Computed values

Formula & Space group & System & Method & Remark & Result \\
\hline
gaseous Ti(NMe2)2 & - & - & ωB97M(2)//PBE0-D3(BJ) & - & E$_{BS}$ − E$_{T}$ (broken-symmetry singlet vs triplet) 29.0 kJ/mol \\
amorphous In-Zn-O with In:Zn = 1:5 & - & O atom (bonded to 1 In and 3 Zn; 3.35 Å from the defect) at an O vacancy (charge +2; the missing O was bonded to 4 Zn; nearest metals Zn at 1.9 Å, Zn at 2.3 Å, Zn at 2.3 Å, Zn at 2.6 Å and Zn at 3.1 Å) & r2SCAN meta-GGA & not checked against measurements; a learned potential made the glass; without the cell's charged background, about 0.2 eV higher per unit of positive charge; with the core hole its sign may differ & initial-state O 1s core-level shift (CLS) from the mean O binding energy in the defect-free film 0.14 eV; initial-state oxygen 1s core-electron binding energy minus that of the same atom without the defect 0.05 eV \\
monoclinic HfO2 & P21/c & interstitial N, in the lowest form on its migration path & HSE06 hybrid DFT & not checked against measurements & algebraically smallest eigenvalue of P$_{ij}$, the elastic dipole tensor, in the +3 charge state with E$_{F}$ at the valence-band edge (positive if the crystal expands) 5.9 eV; intermediate principal double-force moment of the defect (elastic dipole, positive = expansive), charge +3, Fermi level at the top of the valence band 13.9 eV; highest principal component of the elastic dipole tensor, P$_{max}$ (charge state +3, Fermi level at the valence band maximum, positive for expansion of the host) 17.9 eV \\
cubic silicon carbide & F$\bar{4}$3m & C primary knock-on atom (PKA), 22.6 eV PKA bonded to 4 Si, 184-atom supercell, 0 K, recoil along [1 0.08 0.09], 55° from the direction to a bonded neighbor, impact parameter 0.5 Å relative to the C atom 4.3 Å ahead, single trajectory & PBEsol on r²SCAN geometries & not checked against measurements & E$_{stored}$ (relaxed defect configuration) 10.70 eV \\
wurtzite ZnO co-doped with Li (16.7% of cation sites) and Y (16.7% of cation sites) & - & fully relaxed, single Zn$_{32}$Li$_{8}$Y$_{8}$O$_{48}$ SQS & r²SCAN+rVV10 & - & average Born effective charge of Zn perpendicular to the c axis 2.03 e; mean Z*$_{∥}$(Zn), parallel to c 2.07 e; average Born effective charge of Li perpendicular to the c axis 1.01 e; mean Z*$_{∥}$(Li), parallel to c 1.06 e; average Born effective charge of Y perpendicular to the c axis 3.46 e; mean Z*$_{∥}$(Y), parallel to c 3.71 e \\
tungsten disilicide & - & surface step with line direction [1$\bar{1}$1] on the (110) plane, C11b structure, unreconstructed, one layer high, from the vicinal (2 1 -1) surface with terraces 5.9 Å wide, second lowest-energy edge termination in PBEsol at midway chemical potentials, whose least coordinated atom is Si with 5 neighbours, with 1 more Si atom per period than the crystal and its terraces would have & DFT (PBEsol) & - & relaxation-induced lowering of the step energy E$_{step}$ per repeat unit along the edge 116 meV; broken-bond count per step-edge repeat length (terrace contribution subtracted, neighbour cut-off 3.13 Å) 4; period along the step edge 4.52 Å; height of the surface step 2.27 Å \\
gas-phase ion-pair formation e⁻ + HfCp(NMe2)2 → HfCp(NMe2)⁺ (rearranged) + NMe2⁻ + e⁻ & - & - & r²SCAN-D4//ωB97X-D3(BJ) & not checked against measurements & thermochemical threshold at 0 K 8.84 eV \\
gas-phase proton-transfer reaction HfF$_{4}$ + HI → HfF$_{3}$I + HF & - & - & ωB97X-D3(BJ) & - & length of the newly formed Hf–I bond in the first product 2.67 Å; MBO(Hf–I) for the new bond in the first product 1.11; Hirshfeld charge q(Hf) in the first product 0.89 e; d(H–F) of the new bond in the second product 0.93 Å; Mayer bond order (MBO) of the newly formed H–F bond in the second product 0.97 \\
C11b MoSi2(110) / about 10 Å of melt-quenched TaN / C11b MoSi2(110) junction & - & minimum-energy sample out of 3 small ones, bottom layer first, close-packed directions ∥ & r2SCAN meta-GGA & a learned potential made the glass & area-normalized net Bader charge of the bottom MoSi$_{2}$ slab -2.3 e/nm²; net Bader charge per unit area of the TaN 2.3 e/nm²; net charge per unit area of the upper MoSi$_{2}$ from Bader analysis 0.0 e/nm² \\
Si-C bond-breaking step in wet etching of low-k SiCOH (modeled by the Si(CH$_{3}$)$_{3}$-CH$_{3}$ cluster) by aqueous HF$_{2}$⁻ & - & 3 additional explicit water molecules, 1 M etchant, direct pathway without adduct formation & ωB97M-V/C-PCM//B3LYP-D4 & this method missed its lab check & reactant-complex free energy at 25 °C, referenced to the free reactants 39.1 kJ/mol; Gibbs energy of the transition state relative to the separated reactants (Si-F forms, Si-C breaks and H transfer, 25 °C) 185.1 kJ/mol; G$_{rel}$ of the product complex (25 °C, reference: infinitely separated reactants) -55.4 kJ/mol \\
clean Ru(0001) & - & reaction [C4H9S]* + CoCp(CO)2 → [C4H9S]Co(C5H5)(CO)* + CO (CoCp(CO)2 = dicarbonyl(cyclopentadienyl)cobalt) at a full inhibitor layer of butanethiol (bound by BuSH → C4H9S* + ½ H2; 5.7 per nm²), less one molecule per cell,, 10 Pa gas pressure, 1.57 nm² cell & transition-state theory on rev-vdW-DF2//r²SCAN+rVV10 & not checked against measurements; from a constrained structure, not a true saddle; the top may be a constrained point on the way into the layer; with estimated vibrations & log10[k(250 °C)/s⁻¹] for the adsorbed precursor state reacting -0.1 \\
orthorhombic TaPt$_{3}$ & Pmmn & r2SCAN cell and atomic positions, with b > c > a & r²SCAN + SOC & - & ballistic conductance per unit area across the (111) plane 0.407 ×10¹⁵ S/m² \\
α-cristobalite SiO2(101) with 4.9 single silanols per nm² & - & N atom (in C3H10N, which has no bond to the surface; bonded to 2 H and 2 C; donating 2 H bonds to O) of reacted HNEtMe (turned into C3H10N (with H from the slab, with no bond to the surface)), coverage 0.61 per nm² & r²SCAN ΔSCF on r²SCAN+rVV10 geometries & not checked against measurements; other products may be lower & core-level N 1s binding-energy shift (relative to N bonded to H and 2 C in gaseous HNEtMe) 2.20 eV; initial-state part of the N 1s shift (relative to N bonded to H and 2 C in gaseous HNEtMe) 3.13 eV; final-state (screening) part of the N 1s shift (relative to N bonded to H and 2 C in gaseous HNEtMe) -0.93 eV \\
free-standing (101) slab of tetragonal (P42/nmc) HfO$_{2}$ with 6 cation layers & - & planes indexed in a 3.6 × 3.6 × 5.2 Å lattice, bare surfaces, 2 gadolinium replacing hafnium and 1 oxygen vacancy per 45 Å² cell, dopants in the middle of the film & LDA on r²SCAN+rVV10 geometries & not checked against measurements; the doped film is only metastable & energy to dissolve cubic bixbyite Gd$_{2}$O$_{3}$ in the host and precipitate monoclinic HfO$_{2}$ -0.269 eV per Gd; abs. change in face-to-face E$_{vac}$ offset (doped vs. undoped) 0.38 eV \\
the gas-phase dissociative electron attachment e⁻ + SiMeEt → SiMe + C2H5⁻ & - & - & CCSD(T)//ωB97X-D3(BJ) & not checked against measurements & thermochemical threshold at 0 K 3.21 eV \\
tetragonal Sc$_{2}$RuIn & P4/mmm & r2SCAN-optimized geometry & r²SCAN + Boltzmann transport with a constant mean free path & this method missed its lab check & ordinary R$_{H}$ at 295 K (H ∥ a, low-field limit, negative if electron-like) 3.00 ×10⁻¹⁰ m³/C; ordinary part of the weak-field Hall coefficient at 295 K for H//c (R$_{H}$ < 0 if electron-like) 9.27 ×10⁻¹⁰ m³/C; low-field ordinary Hall constant at 295 K, averaged over field directions (positive if hole-like) 5.09 ×10⁻¹⁰ m³/C \\
reaction Ti(N(CH3)2)(NH3)(Cp)* → Ti(N(CH3)2)(NH2)(Cp)* + H* on N/Ti-terminated TiN(100) & - & - & rev-vdW-DF2 & - & N-H bond length in the transition state (breaking bond) 1.32 Å; magnitude of the imaginary frequency at the transition state in the rigid-slab approximation 1340 cm^-1; Q$_{ads}$^TS (Bader, net) 0.17 e; ZPE correction to the forward barrier -0.13 eV \\
initially clean bixbyite In$_{2}$O$_{3}$(111) after adsorption of 10.1 HF/nm² & - & periodic surface cell, 1.78 nm² in area & r²SCAN+rVV10 & a rebuilt layer, which a real surface needn't reach & Q$_{Bader}$ (mean, before modification) of surface O that ends up bonded to 1 added H -1.24 e; q_O from Bader analysis, averaged over surface O with 1 bonded added H, after modification -1.26 e; initial mean bond distance to back-bonded In neighbours, intact bonds, for surface O that takes up 1 added H 2.133 Å; average backbond length to In after the modification for surface O bound to 1 of the added H (intact backbonds only) 2.234 Å \\
Ta & Im-3m & Ni migration by the interstitial mechanism & optB86b-vdW on r²SCAN geometries & not checked against measurements; activation energies built on it missed their lab check & barrier to long-range 3D migration 0.07 eV \\
amorphous InGaZnO4 (cooled at 3 K/ps) & - & O atom (bonded to 2 Ga and 2 Zn; to 2 Ga and 1 Zn without the defect; 2.63 Å from the defect) at interstitial H (charge -1; as H on metal; nearest metals Zn at 1.5 Å, Ga at 2.5 Å, Ga at 2.7 Å, In at 2.9 Å and Ga at 3.0 Å) & HSE06 on r²SCAN geometries & such values missed their lab check; a learned potential made the glass; usually not the lowest form at this charge; includes a lasting rearrangement of the glass & ¹⁷O quadrupole coupling C_Q (eQV_zz/h) 2.61 MHz \\
Si(100)-(2×1), with one F on each dimer atom & - & etch step F2(g) → F (on a further Si) + F (on its neighbour Ge and a further Si), with the surface's Ge-Si parted (the first reaction of F2 near the Si-Ge back bond of (*Ge)2SiF2; once the site has reacted with 1 F2; Ge in place of two of the site's Si neighbours), 1.18 nm² cell & RPBE//r²SCAN+rVV10 & r2SCAN+rVV10 missed its lab check on barriers; another bond may react more easily; the saddle may be that of another motion & activation energy from the adsorbed state 0.10 eV; saddle-point energy relative to the separated reactants 0.26 eV; reverse reaction barrier 4.99 eV; highest overall barrier between any state and a later state on the energy profile 0.26 eV \\
a C vacancy near the interface of SiO2 on 4H-SiC(11-20) & - & 5.3 Å into the 4H-SiC from interface 2, at a site bonded to 4 Si & HISS & one site in one model; the same calculation in HSE06 missed its lab check & effective correlation energy U for defect charge q = +1 0.07 eV; effective correlation energy U for defect charge q = 0 1.28 eV; effective correlation energy U for defect charge q = -1 -0.05 eV \\
gaseous bis(ethylcyclopentadienyl)magnesium (Mg(EtCp)2) & - & C atom (bonded to 2 H and 2 C; one of 2 alike), isolated molecule & r²SCAN on r²SCAN+rVV10 geometries & - & ground-state QTAIM charge of C 0.11 e; Bader charge of C with the core hole (hole charge included) -1.08 e \\
gaseous GeCl3(acac)⁻ & - & doublet, anion of: (acetylacetonato)trichlorogermane & ωB97X-D3(BJ) & - & minimum Cl-Ge-O angle 86 °; largest ∠Cl–Ge–O 176 °; O–Ge–O interatomic angle 94 ° \\
elementary step RhH* + H* ⟶ Rh* + H$_{2}$* on Al/Rh-terminated RhAl(110) & - & - & harmonic transition-state theory on r²SCAN+rVV10//rev-vdW-DF2 & the same calculation in rev-vdW-DF2 missed its lab check on barriers; only an estimate, as no saddle converged & base-10 logarithm of the per-site forward rate constant in s⁻¹ at 200 °C and unit coverages -1.4; base-10 logarithm of the per-site forward rate constant in s⁻¹ at 300 °C and unit coverages 1.0; base-10 logarithm of the per-site forward rate constant in s⁻¹ at 400 °C and unit coverages 2.6; common logarithm of the rate constant of the back reaction in s⁻¹ per site, at 300 °C and unit coverages 5.0 \\
one iron atom on a free-standing graphene sheet with a single carbon vacancy & - & - & HSE06+rVV10 on r²SCAN+rVV10 geometries & the same calculation in r2SCAN+rVV10 missed its lab check; an electronic state is unsure & transition-state energy relative to the isolated atom, for passage through the sheet -2.83 eV; saddle-point energy for permeation through the sheet, relative to an adatom on the pristine sheet -2.70 eV \\
gaseous PhCOOH⁻ & - & doublet, anion of: benzoic acid & ωB97X-D3(BJ) & - & minimum C-O bond length 1.251 Å; length of the longest C–O bond 1.407 Å; O-H bond distance 0.967 Å; shortest C–C bond 1.381 Å; greatest internuclear distance between two C atoms bonded to each other 1.444 Å; minimum C-H bond length 1.093 Å \\
initially bare Mo(100), after adsorbing 10.1 F per nm² & - & removal of one surface atom as Mo(g), 0.79 nm² cell & rev-vdW-DF2//r²SCAN+rVV10 & not checked against measurements; an upper bound; r2SCAN+rVV10's magnetism here may be an artefact & minimum removal energy over the sites sampled, any ligands coming from the surface 8.11 eV \\
bare (0001)-oriented α-Al$_{2}$O$_{3}$ surface & - & etch step CH2F2(g) → CH2F (on 1 O) + F (on 1 Al) (CH2F2 breaking its C-F bond), simulation box with 1.37 nm² in-plane area & r²SCAN+rVV10 & - & pre-reaction highest occupied energy level of the slab with respect to vacuum -6.70 eV; slab LUMO energy vs. vacuum before the reaction step -1.34 eV; change in outward dipole moment per cell from the initial surface to the transition state -0.13 e Å \\
gaseous Hf(GeH3)Cl3⁻ & - & doublet, anion of: trichloro(germyl)hafnium & ωB97X-D3(BJ) & - & r(Hf-Ge) 2.736 Å; center-to-ligand d$_{min}$(Hf–Cl) 2.404 Å; maximum Hf–Cl distance (central atom to ligand) 2.410 Å; smallest chlorine–hafnium–chlorine angle 104 °; largest Cl–Hf–Cl bond angle 135 °; minimum Cl-Hf-Ge angle 93 ° \\
cleavage of the Ge-O bond in the Ge model cluster GeH$_{2}$(GeH$_{3}$)-OH by aqueous HCl & - & 3 extra explicit H2O, [preassociated etchant] = 1 M, associative mechanism & r²SCAN-D4/SMD//B3LYP-D4 & this method missed its lab check; no saddle was found, so a constrained structure stands in for it; in ωB97M-V/SMD it lies below a neighboring minimum, so is no barrier from that side & Gibbs free energy of TS2 (Ge–O bond cleavage) relative to the separated reactants at 25 °C 5.3 kJ/mol \\
CHCCH* on W(110) & - & - & rev-vdW-DF2 & - & minimum adsorbate–surface C–W distance 2.14 Å; C–H bond length in the adsorbate 1.10 Å; maximum C-C bond length within the adsorbate 1.48 Å \\